When a Zn atom (neighbours O at 1.90, 1.94 and 2.23 Å; H at 1.60 Å; nearest metal Zn at 2.84 Å; 1.6 Å from the defect) at interstitial H (charge -1; as H on metal; nearest metals Zn at 1.6 Å, Zn at 2.0 Å, Zn at 2.6 Å, Ga at 3.1 Å and Ga at 3.2 Å) in low-density amorphous InGaZnO4 (5.53 g/cm³) is calculated with DFT (r2SCAN) (remark: not checked against measurements; a learned potential made the glass; usually not the lowest form at this charge; without the cell's charged background, about 0.2 eV higher per unit of positive charge; with the core hole its sign may differ), the ΔEB(Zn 1s, initial state) with respect to the pristine-film Zn average is 0.01 eV and the defect-induced initial-state shift in the Zn 1s binding energy of the same atom is -1.04 eV.